First-principles data

According to optB86b-vdW, ZrSSe on ZrS2 with the S plane at the interface (S-Zr-Se upward), midway between AbC AcB and AbC BaC stacking (sites lettered from the bottom, anions in capitals, strained to a common lattice) (remark: not checked against measurements) has a ΔV (top vacuum − bottom vacuum) of -8.8 mV. At the rev-vdW-DF2 level, ZrS2 under SnSSe (Se-Sn-S from the bottom), AbC AcB-stacked bilayer (sites lettered from the bottom, anions in capitals, strained to a common lattice) (remark: not checked against measurements) shows a ΔV (top vacuum − bottom vacuum) of -241.2 mV, an interlayer shear mode of rigid layers of 17.7 1/cm and a rigid-layer breathing mode frequency of 35.5 1/cm. According to rev-vdW-DF2, a bilayer of GaSe-type Ga2SSe (S-Ga-Ga-Se from the bottom) on ZrS2 in AbC AbbA stacking (sites lettered from the bottom, anions in capitals, strained to a common lattice) (remark: not checked against measurements) has a ΔV (top vacuum − bottom vacuum) of 290.5 mV, an interlayer shear mode of rigid layers of 19.2 1/cm and a rigid-layer breathing mode frequency of 34.1 1/cm. At the HSE06-D3(BJ) on r2SCAN+rVV10 geometries level, a bilayer of GaSe-type Ga2SSe (S-Ga-Ga-Se from the bottom) on GaS in AbbA AbbA stacking (sites lettered from the bottom, anions in capitals, strained to a common lattice) (remark: not checked against measurements) shows a ΔV (top vacuum − bottom vacuum) of 211.5 mV. At the optB86b-vdW level, a bilayer of PtSSe (Se-Pt-S from the bottom) on SnS2 in AbC AcB stacking (sites lettered from the bottom, anions in capitals, strained to a common lattice) (remark: not checked against measurements) shows a ΔV (top vacuum − bottom vacuum) of -628.6 mV, an interlayer shear mode of rigid layers of 17.8 1/cm and a rigid-layer breathing mode frequency of 30.2 1/cm. According to rev-vdW-DF2, a GaS-supported PtSSe layer (Se-Pt-S bottom to top) in AbbA CaB registry (sites lettered from the bottom, anions in capitals, strained to a common lattice) (remark: not checked against measurements) has a ΔV (top vacuum − bottom vacuum) of -774.1 mV, an interlayer shear mode of rigid layers of 16.4 1/cm and a rigid-layer breathing mode frequency of 27.7 1/cm. At the HSE06-D3(BJ) on r2SCAN+rVV10 geometries level, a parallel bilayer of H-WTe2 on GaS in AbbA BcB stacking (sites lettered from the bottom, anions in capitals, strained to a common lattice) (remark: not checked against measurements) shows a ΔV (top vacuum − bottom vacuum) of -42.3 mV.